DFT results

the reaction cyclo[CH(SiH)CHCHCHCH]* → (Cp)* + SiH* on Si-terminated IrSi(011) (axes b < a < c)
functional: RPBE//rev-vdW-DF2
remark: not checked against measurements
reaction energy (each species adsorbed separately): 0.03 eV

CH₃C(C)CH₂* → CH₃C(C)CH* + H* on Ni(111)
functional: r2SCAN+rVV10//rev-vdW-DF2
remark: not checked against measurements
reaction energy (each species adsorbed separately): 0.01 eV